* homogeneous gas reaction in which RhCl3 oxidatively adds H2S to afford RhH(SH)Cl3: transition-state theory with Eckart tunneling on CCSD(T)//ωB97X-D3(BJ) (remark: the same calculation in ωB97M-V missed its lab check on rates; a ground state's spin is unsure; a large T1 diagnostic; needs a change of spin, so may be far slower; another path, which needs no crossing of spins, may set the rate; may be far slower at low pressure; its basis overbinds saddles with such heavy atoms, so the barrier is probably too low) decadic logarithm of the infinite-pressure rate coefficient in cm³ s⁻¹ molecule⁻¹ for the triplet route at 100 °C -14.4, decadic logarithm of the infinite-pressure rate coefficient in cm³ s⁻¹ molecule⁻¹ for the triplet route at 200 °C -14.1, decadic logarithm of the infinite-pressure rate coefficient in cm³ s⁻¹ molecule⁻¹ for the triplet route at 300 °C -13.8, decadic logarithm of the infinite-pressure rate coefficient in cm³ s⁻¹ molecule⁻¹ for the triplet route at 400 °C -13.6
* boron nitride (BN) (space group No. 216), Ga$_{i}$ diffusion, path: the lowest for long-range travel, charge +1: HSE06 hybrid DFT (remark: not checked against measurements) activation energy for migration 5.52 eV
* adsorbed CH$_{3}$CH(CH$_{3}$)NCHCHNC(CH$_{2}$)CH$_{3}$ on Al-terminated NiAl(100): rev-vdW-DF2 minimum adsorbate–surface C–Al distance 2.02 angstrom, minimum adsorbate–surface N–Al distance 1.96 angstrom, length of the longest C-C bond within the adsorbed species 1.54 angstrom, largest C-N bond length inside the adsorbate 1.54 angstrom
* bare GaN(10-10), etch step ClF3(g) → ClF (on 1 N) + 2 F (each on 1 Ga) (ClF3 breaking its Cl-F bond), 0.99 nm² cell: r2SCAN+rVV10 highest occupied level of the slab relative to the vacuum level before reaction -5.88 eV, vacuum-referenced lowest unoccupied eigenvalue of the slab prior to the step -3.96 eV
* atomic H adsorbed on Al-terminated θ-CuAl2(001) precovered with 13.7 H per nm², 1.83 nm² cell: RPBE//rev-vdW-DF2 (remark: the same calculation in rev-vdW-DF2 missed its lab check on clean surfaces; the surface itself rearranges; may include a further rebuilding of the surface; the clean surface's cell may differ in width) ΔΔE_ads vs. clean surface (positive = weaker binding) 0.07 eV
* oxidative addition of CH$_{3}$CH$_{2}$I to Rh(hfac)(CO)$_{2}$ in the gas phase, giving Rh(C$_{2}$H$_{5}$)(hfac)I(CO)$_{2}$, hfac: hexafluoroacetylacetonate: ωB97M-V//ωB97X-D3(BJ) (remark: this method missed its lab check on activation energies; backside and radical paths weren't searched) ΔH‡(298 K) relative to separated reactants on the singlet surface 136.8 kJ/mol
* aqueous cleavage of the Si-O bond of Si(OH)-O at a corner of the cube Si8O12, whose other corners bear H (a cluster model of SiO2) by F⁻, 3 further explicit waters, etchant at 1 mol/L, associative path: ωB97M-V/SMD//B3LYP-D4 (remark: this method missed its lab check; the change with temperature is unreliable) activation free energy at 80 °C (largest rise from the reactants or any earlier minimum) 74.2 kJ/mol, log10(k$_{Eyring}$/s⁻¹) per bond at 80 °C with 1 mol/L etchant 1.9
* WCl$_{5}$ + PH$_{3}$ → W(PH$_{2}$)Cl$_{4}$ + HCl (gas-phase protonolysis): transition-state theory with Eckart tunneling on r2SCAN-D4//ωB97X-D3(BJ) (remark: the same calculation in ωB97M-V missed its lab check on rates; strong spin-orbit coupling is left out) log₁₀ of the rate coefficient in cm³ molecule⁻¹ s⁻¹ at 100 °C in the high-pressure limit -22.4, log₁₀ of the rate coefficient in cm³ molecule⁻¹ s⁻¹ at 200 °C in the high-pressure limit -20.5, log₁₀ of the rate coefficient in cm³ molecule⁻¹ s⁻¹ at 300 °C in the high-pressure limit -19.2, log₁₀ of the rate coefficient in cm³ molecule⁻¹ s⁻¹ at 400 °C in the high-pressure limit -18.2
* Al1 Ir1 (space group No. 221), Nb$_{Ir}$: r2SCAN meta-GGA (remark: not checked against measurements; the ideal crystal is unstable in this method) heat of solution of niobium (references: bulk Nb and bulk Ir) 2.34 eV
* oxygen adatom on vanadium (110): r2SCAN+rVV10 (remark: this method missed its lab check on barriers; the slab's magnetism may be an artefact) E$_{a}$ for hopping along the fast-diffusion direction 0.571 eV
* bare (0001)-oriented cobalt surface, ordered monolayer of the alcohol C12H26O (R-OH → RO* + ½ H2, R = dodecyl), 4.76 molecules per nm², 1 per cell: BEEF-vdW on rev-vdW-DF2 geometries (remark: not checked against measurements; uncertain by about 0.2 μB) spin moment of the ferromagnetic slab after coating minus that before 0.1 μB per molecule
* reaction Ni(tmeda)Cl2(g) + CH3CH(CH3)OH(g) → Ni(s) + tmeda(g) + CH3C(CH3)O(g) + 2 HCl(g), tmeda: tetramethylethylenediamine: CCSD(T) with measured sublimation enthalpies reaction enthalpy at 298 K 2.10 eV
* reaction Rh(C2H4)2(Cp)* → Rh(C2H4)(Cp)* + C2H4* on Rh(100): harmonic transition-state theory on rev-vdW-DF2 (remark: this method missed its lab check on barriers; an adsorbate's ring lies on the surface, and has nearly left its metal; an earlier saddle may be higher) decadic logarithm of the forward rate coefficient in s⁻¹ at 200 °C 12.9, decadic logarithm of the forward rate coefficient in s⁻¹ at 300 °C 12.9, decadic logarithm of the forward rate coefficient in s⁻¹ at 400 °C 12.8
* S migration along the Ti-terminated Ir(111)/TiN(111) coincidence interface, matched at 16:13 surface cells, rotated by 13.9°, TiN strained by 0.8% and 0.8%: RPBE (remark: the same calculation in r2SCAN missed its lab check; an idealized interface) segregation energy referenced to the solute's lowest-energy site in bulk Ir (negative values favor segregation) -1.14 eV
* an antiparallel bilayer of CdI2-type ZnBr2 on SnSe2 in AbC CbA stacking, sites lettered from the bottom, anions in capitals, strained to a common lattice: rev-vdW-DF2 (remark: not checked against measurements; sensitive to the choice of valence shells) energy measured from that of the AbC AcB stacking sequence 65.17 meV per unit cell, vertical separation between the closest atomic planes of neighboring layers 3.826 angstrom
* zinc-blende aluminum arsenide (space group No. 216), Si$_{Al}$–O$_{As}$ center, in its lowest form at each charge: r2SCAN meta-GGA (remark: not checked against measurements) defect relaxation volume in charge state +1 at E$_{F}$ = E$_{VBM}$ -23.5 Å3, relaxation volume in charge state +1 with the Fermi level at the conduction band minimum -26.7 Å3, change in formation energy per unit tensile biaxial strain in the (001) plane for charge state +1 with the Fermi level at the valence band maximum 117 meV/%, rate of change of the formation energy with uniaxial-stress tensile strain along [110], q = +1, Fermi energy at the valence band edge, lowest value over orientations -2 meV/%, formation energy change per unit tensile strain under [110] uniaxial stress, highest value over orientations, q = +1, E$_{F}$ at the valence band maximum 117 meV/%
* rutile titanium dioxide (space group No. 136), Al$_{Ti}$, net spin 1 μB at charge 0 and 0 μB at charge -1: DD-r2SCAN + one-dimensional multiphonon theory with HSE06 coupling (remark: depends on the cell's size; the host also self-traps holes; from an extrapolated curve; other routes probably dominate; such values missed their lab check badly, and real capture can be far faster) direct MPE hole capture cross section at room temperature (initial charge -1) 1.2e-15 cm²
* the aqueous reaction NH2OH + GeH3(GeH3) → GeH3(ONH2) + GeH4, undissociated molecules at 1 mol/L in pure water, no explicit solvent: LC-ωPBE-D3(BJ)/SMD//B3LYP-D4 (remark: checked against only a few measurements) G(products) − G(reactants) at 25 °C 16.3 kJ/mol
* wurtzite AlN (space group P63mc), Zn on Al's site next to a vacancy of N, charge -1, spin 1/2, about Cs symmetry, nucleus: Al with 4 N at 1.87 to 1.89 Å, 3.05 Å from the atom with the most spin: HSE06 hybrid DFT ²⁷Al quadrupolar coupling constant 0.71 MHz, asymmetry parameter of the electric-field-gradient (EFG) tensor 0.78, atomic spin population (Voronoi partitioning) 0.008 electrons, atomic s spin population ρ$_{s}$ (PAW sphere) 0.002 electrons, PAW-sphere p spin population of the atom 0.003 electrons, integrated d spin density inside the atomic PAW sphere 0.001 electrons
* non-crystalline HfO$_{2}$ carrying 6.7 OH per nm² of surface, surface Hf atom (bonded to 6 O, and to F of the adsorbate; 3.3 Å below the adsorbate-free surface's top heavy atom; one of 2 alike) beside intact adsorbed TaF5, coverage 0.84 per nm²: r2SCAN ΔSCF on r2SCAN+rVV10 geometries (remark: its lab check passed, but had no case like this; one small patch, and a learned potential made the glass; less sure for a transition metal in a compound) ΔBE(Hf 4f7/2) vs. the substrate peak 0.26 eV, initial-state contribution to the Hf 4f7/2 core-level shift relative to the substrate peak 0.15 eV, Hf 4f7/2 core-level shift from the substrate line (final-state part only) 0.11 eV
* β-gallium oxide, Cl$_{O}$–Ca$_{Ga}$ center, charge +2, spin 1, on the Ga site with 4 O at a mean 1.84 Å and the O site with 3 Ga at a mean 1.91 Å, about C1 symmetry, nucleus: O with 2 Ga at 1.85 to 1.90 Å and 1 Ca at 2.15 Å, 3.83 Å from the atom with the most spin: DD-PBE0 on HSE06 geometries a$_{iso}$(¹⁷O) -41.9 MHz, anisotropic ¹⁷O hyperfine coupling constant b (A∥ = a + 2b) -35.6 MHz, ¹⁷O nuclear quadrupole coupling e²Qq/h 7.95 MHz, atomic spin population (Voronoi partitioning) 0.436 electrons
* amorphous GaZnO_x (Ga/Zn = 1/5), O atom (bonded to 2 Ga and 1 Zn; 2.72 Å from the defect) at an O vacancy holding one H (charge -1; as H on metal; the missing O was bonded to 2 Ga and 1 Zn; nearest metals Ga at 1.4 Å, Ga at 1.6 Å, Zn at 1.7 Å, Zn at 3.2 Å and Zn at 3.3 Å): HSE06 on r2SCAN geometries (remark: such values missed their lab check; a learned potential made the glass; it may ionize in a larger cell; metals trap two of the electrons, and in HSE06 such forms are almost never as stable as charge +1) ¹⁷O C_Q 5.20 MHz
* amorphous W$_{36}$Si$_{14}$N$_{50}$ with one W atom replaced by Au, mean over sites: r2SCAN meta-GGA (remark: not checked against measurements; a learned potential made the glass; the glass settled further at some sites) E$_{sub}$ (vs. bulk Au and bulk W) 1.25 eV
* solid Mn(C12H28NP2S2)2 (C12H28NP2S2 has SMILES CC(C)P(=S)(N=P([S-])(C(C)C)C(C)C)C(C)C), molecular crystal, space group P-1, 2 formula units per primitive cell: rev-vdW-DF2 (remark: this method missed its lab check on differences between like compounds; this functional's sublimation energies depend on the pseudopotentials) electronic sublimation energy (no vibrational corrections) 211.8 kJ/mol, sublimation enthalpy at 298 K from the static energy with a −2RT correction 206.8 kJ/mol, rigid-molecule static sublimation energy (in-crystal molecular geometry) 222.2 kJ/mol, monomer relaxation energy E(optimized) − E(crystal geometry) -10.4 kJ/mol
* dimolybdenum carbide (Mo$_{2}$C) (space group No. 60), Pt$_{C}$, rich limits set by the pure elements or spontaneous vacancies, ignoring other compounds: r2SCAN meta-GGA (remark: not checked against measurements) Pt impurity formation energy in the Mo-rich limit, referenced to bulk Pt 4.55 eV, Pt impurity formation energy in the C-rich limit, referenced to bulk Pt 5.05 eV
* Si–Si bond cleavage by aqueous OH⁻ at the (111)-like SiH-Si corner site of the H-terminated Si10 cage cluster, 3 further explicit waters, etchant at 1 mol/L, associative path: PBE0-D3(BJ)/SMD//B3LYP-D4 (remark: this method missed its lab check) reactant-complex free energy at 25 °C, referenced to the free reactants 29.2 kJ/mol, Gibbs free energy change at 25 °C from the separated reactants to transition state 1 (Si-O bond-forming step) 60.0 kJ/mol, G(first intermediate, adduct) − G(separated reactants) at 25 °C 35.0 kJ/mol, G(INT2) − G(separated reactants) at 25 °C (bond broken, new group on the center) 32.1 kJ/mol, Gibbs free energy change at 25 °C from the isolated reactants to the third transition state (transfer of hydrogen) 58.7 kJ/mol, free energy of the product complex with respect to the isolated reactants at 25 °C -27.0 kJ/mol
* homogeneous gas reaction in which PtCl2(CO)2 oxidatively adds HF to afford PtHCl2F(CO)2: ωB97M-V//ωB97X-D3(BJ) (remark: this method missed its lab check on activation energies; a far lower saddle may exist) ΔH‡(298 K) relative to separated reactants on the singlet surface 301.8 kJ/mol
* cleavage of the SiHF-Si back bond (the Si-Si bond) by water with NH$_{3}$ as helper on an edge of a ten-atom Si cluster capped with H, representing a Si(100) face, in aqueous solution, 3 further explicit waters, etchant at 1 mol/L, associative path: ωB97M-V/C-PCM//B3LYP-D4 (remark: this method missed its lab check) activation free energy at 25 °C (largest rise from the reactants or any earlier minimum) 33.5 kJ/mol, log10(k$_{Eyring}$/s⁻¹) per bond at 25 °C with 1 mol/L etchant 6.9
* single tin adatom at the B-type step edge, with its triangular microfacet, on silver (111): transition-state theory on RPBE with r2SCAN+rVV10's prefactor (remark: the same calculation in r2SCAN+rVV10 missed its lab check on barriers; the adatom is metastable, as it's lower once it enters or rearranges the surface; only a scale, as the barrier is under 3 kT) terrace hopping rate per path at 25 °C 6.2e+11 s⁻¹, terrace hopping rate per path at 100 °C 7.1e+11 s⁻¹, terrace hopping rate per path at 250 °C 8.5e+11 s⁻¹, terrace hopping rate per path at 400 °C 9.3e+11 s⁻¹
* uncharged 180° domain wall in an SnS-type monolayer of Sn2SeTe (Sn and Se above, Sn and Te below), started on a row with a lower metal, two walls per 6 cells: r2SCAN+rVV10 (remark: not checked against measurements; the wall may be at a saddle, and functionals differ widely) domain wall formation energy (< 0 when stripe domains are lower in energy) 38.67 meV/Å, max. polar off-centering between DWs divided by the monodomain value 0.91
* Ru(0001)-(2×2) with 0.25 ML of O in hcp sites, C atom (bonded to H, 2 C and Pt) of intact adsorbed Pt(MeCp)Me3, coverage 0.99 per nm²: RPBE ΔSCF on r2SCAN+rVV10 geometries (remark: its lab check passed, but had no case like this; partly dissociated, with a bond stretched by over 18%) C 1s BE (vs. E$_{F}$, one-point calibration to experiment) 283.65 eV
* electron-impact ion-pair formation from the gas-phase NbCl$_{5}$–pyridine adduct, giving NbCl$_{5}$⁻ and the pyridine radical cation with the electron scattered, py: pyridine: ωB97M-V//ωB97X-D3(BJ) (remark: not checked against measurements) thermochemical threshold at 0 K 6.85 eV